the aqueous equilibrium [Ru(CH3N5)(OH)(H2O)4]²⁺ + CH2N5⁻ ⇌ [Ru(CH3N5)2(OH)2(H2O)2]⁺ + H2O, ligand, in any protonation state: 5-aminotetrazolate / ωB97M-V/C-PCM//B3LYP-D4 with no outer waters (remark: the same calculation in ωB97M-V/SMD missed its lab check) / log stability constant (log₁₀ K) at 25 °C 20.3
displacement of H2O from [TiF5(H2O)]⁻ by F⁻ to form [TiF6]²⁻ in water / ωB97M-V/SMD//B3LYP-D4 with no outer waters (remark: this method missed its lab check; the method's mean absolute error on like measurements is 8.1 log units) / log stability constant (log₁₀ K) at 25 °C 15.0 / standard molar Gibbs energy of reaction at 25 °C -85.9 kJ/mol
anation of [Fe(H2O)6]³⁺ by C2H2N3⁻ in aqueous medium to yield [Fe(C2H3N3)(OH)(H2O)4]²⁺ and H2O, ligand, in any protonation state: 1,2,4-triazole / ωB97M-V/C-PCM//B3LYP-D4 with no outer waters (remark: the same calculation in ωB97M-V/SMD missed its lab check) / log stability constant (log₁₀ K) at 25 °C 32.3
the aqueous equilibrium [In(H2O)6]³⁺ + C6H5O7³⁻ ⇌ [In(C6H5O7)(H2O)4] + 2 H2O, ligand, in any protonation state: citrate / PBE0-D3(BJ)/SMD//B3LYP-D4 with 12 explicit outer waters (remark: the same calculation in ωB97M-V/SMD missed its lab check; the method's mean absolute error on like measurements is 2.2 log units) / log stability constant (log₁₀ K) at 25 °C 13.8
binding of the C2H2N3⁻ anion to [Cd(H2O)7]²⁺ yielding [Cd(C2H2N3)(H2O)5]⁺ + 2 H2O in water, ligand, in any protonation state: 1,2,4-triazole / ωB97M-V/SMD//B3LYP-D4 with no outer waters (remark: this method missed its lab check; the method's mean absolute error on like measurements is 8.1 log units) / log stability constant (log₁₀ K) at 25 °C 9.3 / standard molar Gibbs energy of reaction at 25 °C -53.2 kJ/mol
the aqueous equilibrium [Y(H2O)8]³⁺ + F⁻ ⇌ [YF(H2O)7]²⁺ + H2O / PBE0-D3(BJ)/SMD//B3LYP-D4 with no outer waters (remark: the same calculation in ωB97M-V/SMD missed its lab check; the method's mean absolute error on like measurements is 8.8 log units) / log stability constant (log₁₀ K) at 25 °C 18.4
formation of [FeF2(H2O)4]⁺ from [FeF(H2O)5]²⁺ and F⁻ in water with loss of H2O / ωB97M-V/SMD//B3LYP-D4 with no outer waters (remark: this method missed its lab check; the method's mean absolute error on like measurements is 8.1 log units) / log stability constant (log₁₀ K) at 25 °C 22.6 / standard molar Gibbs energy of reaction at 25 °C -129.2 kJ/mol
the aqueous equilibrium [NbCl5(H2O)] + Cl⁻ ⇌ [NbCl6]⁻ + H2O / ωB97M-V/SMD//B3LYP-D4 with 12 explicit outer waters plus a DLPNO-CCSD(T) correction found without them (remark: the same calculation in ωB97M-V/SMD missed its lab check; the method's mean absolute error on like measurements is 2.3 log units) / log stability constant (log₁₀ K) at 25 °C -4.1
[Ru(H2PO4)(H2O)5]²⁺ + H2PO4⁻ = [Ru(H2PO4)2(H2O)4]⁺ + H2O (aqueous), ligand, in any protonation state: phosphate / PBE0-D3(BJ)/SMD//B3LYP-D4 with 12 explicit outer waters (remark: the same calculation in ωB97M-V/SMD missed its lab check; the method's mean absolute error on like measurements is 2.2 log units) / log stability constant (log₁₀ K) at 25 °C 2.1
binding of the C2H4NO2⁻ anion to [Cu(H2O)6]²⁺ yielding [Cu(C2H4NO2)(H2O)3]⁺ + 3 H2O in water, ligand, in any protonation state: acetohydroxamate / ωB97M-V/SMD//B3LYP-D4 with no outer waters (remark: this method missed its lab check; the method's mean absolute error on like measurements is 8.1 log units) / log stability constant (log₁₀ K) at 25 °C 22.2 / standard molar Gibbs energy of reaction at 25 °C -126.5 kJ/mol
reaction of [Cu(H2O)6]²⁺ with C2H2O2S²⁻ in water to give [Cu(C2H2O2S)(H2O)3] and 3 H2O, ligand, in any protonation state: thioglycolate / r²SCAN-D4/SMD//B3LYP-D4 with 12 explicit outer waters (remark: the same calculation in ωB97M-V/SMD missed its lab check; the method's mean absolute error on like measurements is 1.9 log units) / log stability constant (log₁₀ K) at 25 °C 18.0
the aqueous equilibrium [Mn(H2O)6]²⁺ + C6H4O2²⁻ ⇌ [Mn(C6H4O2)(H2O)4] + 2 H2O, ligand, in any protonation state: catecholate / ωB97M-V/C-PCM//B3LYP-D4 with no outer waters (remark: the same calculation in ωB97M-V/SMD missed its lab check) / log stability constant (log₁₀ K) at 25 °C 31.7
the aqueous equilibrium [Co(H2O)6]³⁺ + NO3⁻ ⇌ [Co(NO3)(H2O)5]²⁺ + H2O, ligand, in any protonation state: nitrate / r²SCAN-D4/SMD//B3LYP-D4 with 12 explicit outer waters (remark: the same calculation in ωB97M-V/SMD missed its lab check; the method's mean absolute error on like measurements is 1.9 log units) / log stability constant (log₁₀ K) at 25 °C 3.3
[Al(H2O)6]3+ + Cl- = [AlCl(H2O)5]2+ + H2O (aqueous) / ωB97M-V/SMD//B3LYP-D4 with no outer waters (remark: this method missed its lab check; the method's mean absolute error on like measurements is 8.1 log units) / log stability constant (log₁₀ K) at 25 °C 7.0 / standard molar Gibbs energy of reaction at 25 °C -39.9 kJ/mol
formation of dissolved [Zn(SO4)(H2O)5] from [Zn(H2O)6]²⁺ and SO4²⁻ in water with release of H2O, ligand, in any protonation state: sulfate / PBE0-D3(BJ)/SMD//B3LYP-D4 with no outer waters (remark: the same calculation in ωB97M-V/SMD missed its lab check; the method's mean absolute error on like measurements is 8.8 log units) / log stability constant (log₁₀ K) at 25 °C 10.2
formation of [Cu(C2H7NO)2(H2O)2]²⁺ from [Cu(C2H7NO)(H2O)4]²⁺ and C2H7NO with release of 2 H2O in aqueous solution, ligand, in any protonation state: ethanolamine / ωB97M-V/SMD//B3LYP-D4 with no outer waters (remark: this method missed its lab check; the method's mean absolute error on like measurements is 8.1 log units) / log stability constant (log₁₀ K) at 25 °C 8.2 / standard molar Gibbs energy of reaction at 25 °C -47.0 kJ/mol